First-principles data

HSE06+D3(BJ) run on triclinic silver tetrachlorogallate in P-1 finished: calculated Eg = 4.6 eV
DFT (r2SCAN) run on Nb8Ni3Au in C2/m finished: mean atomic volume = 16 Å³ per atom
BEEF-vdW run on orthorhombic Ti2NbCo4Ge4 in Immm finished: near-Fermi-level density of states (DOS, window half-width ≈ 0.4 eV) = 0.758 states/eV per atom
DFT-PBEsol run on monoclinic Rh3Te4 in C2/m finished: near-Fermi-level density of states (DOS, window half-width ≈ 0.2 eV) = 0.567 states/eV per atom
DFT (r2SCAN) run on rhombohedral In2Ga5PBi6 in R3m finished: near-Fermi-level density of states (DOS, window half-width ≈ 0.4 eV) = 0.120 states/eV per atom
GFN1-xTB (tight binding) run on orthorhombic Ga5NPAs3 in Imm2 finished: mean atomic volume = 21 Å³ per atom
hybrid DFT (HSE06) run on trigonal Pb2Zn4SSe5 in P3m1 finished: ΔEf = -0.7 eV per atom
hybrid DFT (HSE06) run on monoclinic MgPb3Hg2Te6 in C2 finished: crystal density = 6.103 g cm⁻³, ⟨dNN⟩ = 2.918 Å, cell parameter a = 6.802 Å, b lattice parameter = 21.23 Å, unit cell dimension c = 6.831 Å, conventional-cell β = 90.84 degrees
MACE-MPA-0 (machine-learned potential) run on tetragonal Ce2CoNiN in P4/mmm finished: Voigt–Reuss–Hill shear modulus = 23.30 GPa, polycrystalline Young's modulus (Hill) = 65.07 GPa, single-crystal elastic constant C11 = 152.4 GPa, single-crystal elastic constant C12 = 76.69 GPa, single-crystal elastic constant C13 = 66.49 GPa, single-crystal elastic constant C33 = 225.3 GPa
DFT (r2SCAN) run on rhombohedral V3Cr3Sb2 in R32, at 10 GPa finished: near-Fermi-level density of states (DOS, window half-width ≈ 0.2 eV) = 0.723 states/eV per atom
AM05 run on orthorhombic B4PBiSb2 in Pmm2 finished: near-Fermi-level density of states (DOS, window half-width ≈ 0.2 eV) = 0.018 states/eV per atom
DFT-PBEsol run on CoFe3 in R-3m finished: crystal density = 8.573 g cm⁻³, ⟨dNN⟩ = 2.423 Å, cell parameter a = 7.912 Å, unit cell dimension c = 2.427 Å, average distance from the Co site to its 8 nearest neighbors = 2.424 Å